{"compound": "orthorhombic In6NPSb4", "space_group": "Pmm2", "system": "neutral vacant indium site (VIn) (next to 2 N), 24-atom cell", "method": "r²SCAN+SOC", "electronic DOS in a window of about ±0.4 eV centered on the Fermi energy [states/eV per atom]": 0.271}
{"compound": "LiFeAl2O6", "space_group": "C2/m", "method": "hybrid DFT (HSE06)", "remark": "not the ground state", "unit-cell parameter a [Å]": 4.825, "cell parameter along the b axis [Å]": 8.382, "c [Å]": 5.448}
{"compound": "tetragonal Ru3Ti2Zr", "space_group": "P4/mmm", "method": "DFT (r2SCAN)", "unit-cell parameter a [Å]": 3.131, "c [Å]": 9.437, "mass density [g/cc]": 8.798, "⟨dNN⟩ [Å]": 2.696, "smallest interatomic separation [Å]": 2.676}
{"compound": "Cs2WO2F4", "space_group": "C2/m", "system": "(010) surface, 12.3 Å film", "method": "DFT-PBEsol", "electron affinity (EA) [eV]": 3.33}
{"compound": "tetragonal Ga2CuPd3", "space_group": "P4/mmm", "system": "(110) slab, 4.4 Å film", "method": "r²SCAN+SOC", "remark": "doubtful: it includes the strain energy of another functional's geometry", "γ_surf [J m-2]": 1.09}
{"compound": "trigonal Ca2RaAs2", "space_group": "P-3m1", "method": "DFT-PBEsol", "V/N [Å^3/atom]": 33.1}
{"compound": "tolbachite (CuCl2)", "space_group": "C2/m", "system": "sheet, 5 layers", "method": "rev-vdW-DF2", "WF [eV]": 6.73}
{"compound": "SrLaTeSe", "space_group": "R3m", "system": "(11-20) surface, 4.4 Å film", "method": "r²SCAN+rVV10", "electronic DOS in a window of about ±0.2 eV centered on the Fermi energy [states/eV per atom]": 0.933}
{"compound": "WRu2Al", "space_group": "Fm-3m", "system": "neutral Ru-on-Al antisite, 32-atom cell", "method": "DFT (r2SCAN)", "mean radial shift ⟨Δr⟩ of the defect's first neighbours (negative if inward) [Å]": 0.098, "maximum atomic displacement in the host lattice [Å]": 0.113}
{"compound": "orthorhombic B3N2P", "space_group": "C222", "system": "carbon-for-nitrogen substitution (CN) (site 3 of 3), 1 in 8", "method": "hybrid DFT (HSE06)", "remark": "doubtful: it includes the strain energy of another functional's geometry", "ΔE_sub [eV]": 2.58}
{"compound": "ReWTaS6", "system": "freestanding sheet", "method": "HISS", "ionization potential (IP) [eV]": 6.38}
{"compound": "orthorhombic VBaN3", "space_group": "Cmcm", "method": "PET-OMat-S (machine-learned potential)", "formation energy from the elements [eV per atom]": -0.89}
{"compound": "trigonal Sn2ZrSe6", "space_group": "P-31m", "system": "freestanding sheet, 1 layer", "method": "r²SCAN+D3(BJ)", "formation energy from the elements [eV per atom]": -0.67}
{"compound": "tetragonal CuTiHf", "space_group": "I4mm", "method": "hybrid DFT (HSE06)", "electronic DOS in a window of about ±0.2 eV centered on the Fermi energy [states/eV per atom]": 0.399, "avg. Fermi velocity vF [10⁵ m/s]": 4.091}
{"compound": "tetragonal ordered GaAs0.8Sb0.2", "space_group": "I-4", "system": "neutral arsenic self-interstitial (As_i), 40-atom cell", "method": "DSH", "calculated largest energy gap near the Fermi level [eV]": 0.760, "calculated gap between the highest occupied and lowest unoccupied levels [eV]": 0.760, "M_tot per cell [μ_B]": 1, "maximum site-projected spin moment [μ_B]": 0.277}
{"compound": "trigonal ordered In0.375Ga0.625Se0.5S0.5", "space_group": "P3m1", "system": "iodine-for-selenium substitution (ISe) (site 4 of 4), 1 in 12", "method": "r²SCAN+D3(BJ)", "ΔE_sub [eV]": 1.75}
{"compound": "monoclinic GaRu3NiY4", "space_group": "Cm", "method": "DFT-PBEsol", "formation energy from the elements [eV per atom]": -0.40}
{"compound": "CdGeP2 chalcopyrite", "system": "arsenic-for-phosphorus substitution (AsP), 1 in 16", "method": "DD-r²SCANH", "calculated largest energy gap near the Fermi level [eV]": 1.526, "calculated gap between the highest occupied and lowest unoccupied levels [eV]": 1.526, "experiment": "undoped CdGeP2 (I-42d): band gap 1.8 eV"}
{"compound": "SnTiS3Se", "system": "neutral tin-on-titanium antisite (SnTi) (next to 4 S and 2 Se) in a sheet, 36-atom cell", "method": "hybrid DFT (HSE06)", "remark": "doubtful", "ionization potential (IP) [eV]": 6.53}
{"compound": "monoclinic ordered Cd0.6Zn0.4S0.4Se0.6", "space_group": "Cm", "system": "iodine-for-selenium substitution (ISe) (next to 1 Cd and 3 Zn), 1 in 9", "method": "r²SCAN+D3(BJ)", "calculated largest energy gap near the Fermi level [eV]": 1.071, "calculated gap between the highest occupied and lowest unoccupied levels [eV]": 0.000}
{"compound": "hexagonal RbFr2Sb", "space_group": "P63/mmc", "system": "(0001) slab, 18.0 Å film", "method": "HISS", "remark": "doubtful: this k-mesh is coarse for a metal", "ionization potential (IP) [eV]": 2.04}
{"compound": "ilmenite-type NbLiO3", "method": "r²SCANh", "calculated largest energy gap near the Fermi level [eV]": 5.270, "calculated gap between the highest occupied and lowest unoccupied levels [eV]": 5.270, "experiment": "NbLiO3 (trigonal, R3c): band gap 4.0 eV"}
{"compound": "hexagonal Y2CSe", "space_group": "P63/mmc", "system": "nitrogen-for-carbon substitution (NC), 1 in 8", "method": "hybrid DFT (HSE06)", "calculated largest energy gap near the Fermi level [eV]": 0.404, "calculated gap between the highest occupied and lowest unoccupied levels [eV]": 0.000}
{"compound": "tetragonal Co2YSi2", "space_group": "I4/mmm", "system": "(100) slab, 11.5 Å film", "method": "rev-vdW-DF2", "electronic DOS in a window of about ±0.2 eV centered on the Fermi energy [states/eV per atom]": 0.769}
{"compound": "hexagonal NiHf2AsP", "space_group": "P63/mmc", "method": "MACE-MPA-0 (machine-learned potential)", "formation energy from the elements [eV per atom]": -1.04}
{"compound": "rhombohedral FeLa", "space_group": "R-3m", "system": "(11-20) slab, 7.9 Å film", "method": "hybrid DFT (HSE06)", "remark": "doubtful: it includes the strain energy of another functional's geometry", "γ_surf [J m-2]": 0.86}
{"compound": "rhombohedral Rh4Zr3Mg", "space_group": "R-3m", "method": "DFT (r2SCAN)", "unit-cell parameter a [Å]": 4.595, "c [Å]": 22.47, "mass density [g/cc]": 8.604, "⟨dNN⟩ [Å]": 2.758, "smallest interatomic separation [Å]": 2.717}
{"compound": "cubic GaYb", "space_group": "Pm-3m", "system": "(110) slab, 5.0 Å film", "method": "WC", "remark": "doubtful: it includes the strain energy of another functional's geometry", "γ_surf [J m-2]": 1.01}
{"compound": "tetragonal Ta2HfGe2", "space_group": "P4/mbm", "system": "(100) slab, 3.5 Å film", "method": "DFT (r2SCAN)", "WF [eV]": 4.53}
{"compound": "tetragonal Mo3Ta", "space_group": "P4/nmm", "system": "titanium-for-tantalum substitution (TiTa), 1 in 8", "method": "DFT (r2SCAN)", "unit-cell parameter a [Å]": 3.173, "c [Å]": 12.79, "average of the 8 shortest interatomic distances from the doping site [Å]": 2.780, "change in average atomic volume [%]": -0.417}
{"compound": "Cs2KRhF6", "space_group": "Fm-3m", "system": "(110) surface, 12.7 Å film", "method": "hybrid DFT (HSE06)", "calculated smallest direct gap [eV]": 4.260}
{"compound": "Cs2Mn3Te4", "space_group": "Ibam", "method": "DFT (LDA)", "remark": "not the ground state", "maximum site-projected spin moment [μ_B]": 4.645}